Computed values

NiCuAl2 in P3m1
functional: SevenNet-l3i5 (machine-learned potential)
lowest optical phonon frequency at Γ (imaginary shown as negative): 99.49 cm^-1

K₂CsP in Fm3̄m
functional: PBEsol+D3(BJ)-ATM
lowest optical phonon frequency at Γ (imaginary shown as negative): 81.80 cm^-1
mean clamped-ion dielectric constant: 6.916
direction-averaged n(0): 2.630
optical birefringence (extraordinary minus ordinary): 0.000

Al₂Se₃ in Cc, +2% biaxial strain in the (001) plane, other dimensions held
functional: r²SCAN
lowest optical phonon frequency at Γ (imaginary shown as negative): 55.40 cm^-1
mean clamped-ion dielectric constant: 5.196
direction-averaged n(0): 2.280

Tl₂HSeBr in P2₁/m, +2.4% biaxial strain in the (001) plane
functional: r²SCAN
lowest optical phonon frequency at Γ (imaginary shown as negative): 13.20 cm^-1
mean clamped-ion dielectric constant: 5.794
direction-averaged n(0): 2.407

Pb₃GeS₄ in Amm2, on the lattice of Pb3SnS4
functional: PBEsol
lowest optical phonon frequency at Γ (imaginary shown as negative): -104.6 cm^-1

CuTaHf in P4/nmm
functional: PBEsol
lowest optical phonon frequency at Γ (imaginary shown as negative): 71.88 cm^-1

B₄PNSb₂ in R3m
functional: HSE06
lowest optical phonon frequency at Γ (imaginary shown as negative): -197.5 cm^-1

LiMoCl6 in R-3
functional: vdW-DF
lowest optical phonon frequency at Γ (imaginary shown as negative): 86.55 cm^-1

IrClBr₃ in Cc
functional: r2SCAN+D3(BJ)
lowest optical phonon frequency at Γ (imaginary shown as negative): 42.01 cm^-1

ZrGe in Cmcm
functional: HSE06
lowest optical phonon frequency at Γ (imaginary shown as negative): 105.2 cm^-1

SbN₉ in R3̄, at 8 GPa
functional: rVV10
lowest optical phonon frequency at Γ (imaginary shown as negative): 81.25 cm^-1

ordered Si₀.₄₃₇₅Ge₀.₅₆₂₅ in P3m1, +2.4% uniaxial strain along [0001]
functional: r²SCAN
lowest optical phonon frequency at Γ (imaginary shown as negative): 39.74 cm^-1